HfO₂(001) (monoclinic, fluorinated, bridging F: 7.6 nm⁻²), surface Hf atom (bonded to 5 O and 2 F, and to O of the adsorbate; 1.4 Å below the adsorbate-free surface's top heavy atom) beside reacted hexafluoroacetylacetone (enol) (split into C5HF6O2 (on Hf) and H (on O)), 0.95 nm⁻² coverage by r²SCAN ΔSCF on r²SCAN+rVV10 geometries (remark: its lab check passed, but had no case like this; one of several forms of this termination; the surface is metastable, as it has a lower form; other products may be lower; less sure for a transition metal in a compound) -> core-level Hf 4f7/2 binding-energy shift (relative to the substrate's own line) 0.79 eV, initial-state part of the Hf 4f7/2 shift (relative to the substrate's own line) 0.58 eV, final-state (screening) part of the Hf 4f7/2 shift (relative to the substrate's own line) 0.21 eV